Computed values

Q: What does r2SCAN+rVV10 give for the reaction C8H17S* + H2O → OctSH + OH* at a full inhibitor layer of 1-octanethiol (bound by OctSH + OH* → C8H17S* + H2O; 4.2 per nm²) on amorphous HfO2 film surface with an areal OH density of 6.7/nm² (1.19 nm² cell) (remark: one patch of a glass that a learned potential made)?
A: The Bader charge of the reacting Hf atom at the transition state is 2.56 e, the Bader charge of the reacting S atom at the transition state is -0.43 e, the Bader charge of the reacting O atom at the transition state is -1.23 e and the Bader charge of the reacting H atom at the transition state is 0.34 e.

Q: What does transition-state theory on optB88-vdW//r2SCAN+rVV10 give for the reaction Ge-H* + MoF6 → Ge-F* + MoHF5 on (2×1)-reconstructed Si0.5Ge0.5(100) with each dimer atom capped by one H (1.22 nm² cell, gas at 10 Pa) (remark: r2SCAN+rVV10 missed its lab check on sticking probabilities; a higher saddle may lie on the way; an electron probably moves on adsorption; one random arrangement of the alloy; the path was followed in a higher electronic state; with estimated vibrations)?
A: The log10 of the net rate per site in s⁻¹, ignoring competing reactions (150 °C) is -5.7, the log10 of the net rate per site in s⁻¹, ignoring competing reactions (250 °C) is -3.7, the log10 of the net rate per site in s⁻¹, ignoring competing reactions (350 °C) is -2.6 and the log10 of the net rate per site in s⁻¹, ignoring competing reactions (450 °C) is -2.1.

Task: estimate the transition-state theory on rev-vdW-DF2//r2SCAN+rVV10 result for the reaction Zr(NMe2)4 → Zr(NMe2)3* + NMe2* (Zr(NMe2)4 = tetrakis(dimethylamido)zirconium) at a full inhibitor layer of butanethiol (bound by BuSH → C4H9S* + ½ H2; 6.1 per nm²), less one molecule per cell, on clean W(110) (1.48 nm² cell, gas at 10 Pa) (remark: not checked against measurements; a surface atom is drawn up, over an unknown barrier; from a constrained structure, not a true saddle; the reference layer relaxed to a lower form; with estimated vibrations).
Answer: log10 of the rate constant of the reaction from the adsorbed state in s⁻¹ (250 °C) -45.9

Q: What does r2SCAN+rVV10 give for HfCl4 adsorbed on a full inhibitor layer of butyltrihydroxysilane (bound by Si(nBu)(OH)3 → SiC4H11O3* + ½ H2; 5.1 per nm²) on clean Ru(0001) (1.57 nm² cell)?
A: The shortest distance from the molecule's Hf to an inhibitor's H is 2.85 Å, the height of the precursor's Hf above the undisturbed layer's top heavy atom is 1.9 Å and the net Bader charge of the adsorbed molecule is 0.01 e.

Q: What does rev-vdW-DF2//r2SCAN+rVV10 give for H2 adsorbed on a full inhibitor layer of acetylacetone (enol) (bound by Hacac → C5H7O2* + ½ H2; 2.7 per nm²) on clean Co(0001) (1.47 nm² cell) (remark: r2SCAN+rVV10 missed its lab check on layers' densities and losses)?
A: The molecular adsorption energy (negative if bound) is -0.08 eV.

Q: What does r2SCAN+rVV10 give for the reaction MoF6 → MoF4* + F* + F* at a full inhibitor layer of ethanol (bound by EtOH → C2H5O* + ½ H2; 5.9 per nm²) on clean Mo(110) (1.54 nm² cell) (remark: not checked against measurements; the inhibitors move aside, over an unknown barrier)?
A: The reaction energy (from the separated reactants to the adsorbed products) is -4.24 eV.

Q: What does transition-state theory on r2SCAN+rVV10 give for the reaction O-[C3H9Si]* + Ru(EtCp)(NC4H4) → O-Ru(NC4H4)* + [C3H9Si]EtCp (Ru(EtCp)(NC4H4) = (ethylcyclopentadienyl)(pyrrolyl)ruthenium) at a full inhibitor layer of (dimethylamino)trimethylsilane (bound by SiMe3(NMe2) + H* → SiC3H9* + C2H7N; 2.8 per nm²), less one molecule per cell, on amorphous SiO2 with 4.1 OH per nm² (1.45 nm² cell, gas at 10 Pa) (remark: not checked against measurements; a higher saddle may lie on the way; from a constrained structure, not a true saddle; one patch of a glass that a learned potential made; the slab has a lower form; with estimated vibrations)?
A: The log10 of the net rate per site in s⁻¹, ignoring competing reactions (150 °C) is -40.6, the log10 of the net rate per site in s⁻¹, ignoring competing reactions (250 °C) is -33.3 and the log10 of the net rate per site in s⁻¹, ignoring competing reactions (350 °C) is -28.3.

Q: What does rev-vdW-DF2//r2SCAN+rVV10 give for the reaction Co(CO)3(NO) → Co(CO)2(NO)* + CO* at a full inhibitor layer of aniline (bound by aniline → C6H6N* + ½ H2; 5.4 per nm²), less one molecule per cell, on bare Cu(111) (1.48 nm² cell) (remark: not checked against measurements)?
A: The reaction energy (from the separated reactants to the adsorbed products) is 1.32 eV.

Task: estimate the r2SCAN+rVV10 result for the reaction acetone → acetone* (bound by its C and its O, with one of the surface's OH pulled off it and onto the C in the product's settled form) on amorphous Al2O3 with 7.2 OH per nm² (1.11 nm² cell) (remark: not checked against measurements; one patch of a glass that a learned potential made; the slab has a lower form).
Answer: reaction energy (from the separated reactants to the adsorbed products, with the surface annealed) -0.86 eV

Task: estimate the r2SCAN+rVV10 result for MoF6 adsorbed on a full inhibitor layer of pyridine (bound by pyridine → C5H4N* + ½ H2; 4.5 per nm²), less one molecule per cell, on bare (100) face of TiN (1.78 nm² cell) (remark: it binds more strongly between the inhibitors; its electronic state is in doubt; the adsorbed precursor is ionized, so this holds only at about one per cell).
Answer: height of the precursor's Mo above the undisturbed layer's top heavy atom 2.0 Å and net Bader charge of the adsorbed molecule -0.98 e

Q: What does r2SCAN+rVV10 give for bis(ethylcyclopentadienyl)ruthenium adsorbed on a full inhibitor layer of aniline (bound by aniline → C6H6N* + ½ H2; 2.4 per nm²), less one molecule per cell, on bare Ta(110) (1.23 nm² cell)?
A: The shortest distance from the molecule's Ru to the surface's Ta is 2.42 Å, the height of the precursor's Ru above the undisturbed layer's top heavy atom is -0.6 Å and the net Bader charge of the adsorbed molecule is -2.41 e.

Task: estimate the rev-vdW-DF2//r2SCAN+rVV10 result for the reaction Si-H* + GeCl4 → Si-GeCl3* + HCl on Si(110), with one H on each top Si atom (1.25 nm² cell) (remark: r2SCAN+rVV10 missed its lab check on barriers).
Answer: activation barrier (from the adsorbed state) 2.15 eV and transition-state energy (relative to the separated reactants) 1.84 eV

Q: What does rev-vdW-DF2//r2SCAN+rVV10 give for the reaction Hf(NMe2)4 → Hf(NMe2)3* + NMe2* (Hf(NMe2)4 = tetrakis(dimethylamido)hafnium) at a full inhibitor layer of pyridine (bound by pyridine → C5H4N* + ½ H2; 4.2 per nm²), less one molecule per cell, on clean Pt(111) (1.67 nm² cell) (remark: not checked against measurements)?
A: The reaction energy (from the separated reactants to the adsorbed products) is 1.17 eV.

Task: estimate the rev-vdW-DF2//r2SCAN+rVV10 result for methoxo(methyl)bis(methylcyclopentadienyl)hafnium adsorbed on bare (110) face of NiAl (0.92 nm² cell) (remark: not checked against measurements).
Answer: molecular adsorption energy (negative if bound) -1.05 eV

Q: What does transition-state theory on r2SCAN+rVV10 (no better than guessing on published processes) give for the initial uptake of tetrakis(ethylmethylamido)hafnium with no inhibitor on clean cobalt (0001) versus OH-terminated amorphous SiO2 (4.1 OH/nm²) (precursor at 10 Pa) (remark: this method missed its lab check on sticking probabilities; first steps on ideal surfaces, not a film's selectivity; one patch of a glass that a learned potential made; the slab has a lower form; this approach missed its lab check on selectivity; uptake on Co(0001) may be too high; uptake on SiO2 may be too high)?
A: The log10 of the uptake rate on Co(0001) over that on SiO2 (150 °C) is 0.0, the log10 of the uptake rate on Co(0001) over that on SiO2 (250 °C) is 0.0 and the log10 of the uptake rate on Co(0001) over that on SiO2 (350 °C) is 0.0.

Q: What does transition-state theory on optB88-vdW//r2SCAN+rVV10 give for H2 adsorbed on AlN(0001), with NH2 on three in four of the top Al atoms and NH3 on the rest, carrying the product of Mo(PhEt)2 → Mo(PhEt)* + PhEt (1.00 nm² cell, gas at 10 Pa) (remark: not checked against measurements; its electronic state is in doubt; the polar slab has an unscreened field; the precursor's own reaction is doubtful)?
A: The log10 of the equilibrium fractional coverage by the intact molecule, ignoring reactions (250 °C) is -6.6.